Simulation summary

formula; space group; system; theory; min. optical phonon freq. at Γ (imag. as negative) [1/cm]
NbBi; I4_1md; biaxially strained by +1.6% in the (001) plane; LDA; 85.40
cubic CaTiO3; Pm-3m; -; PET-OMAD-S (machine-learned potential); -131.4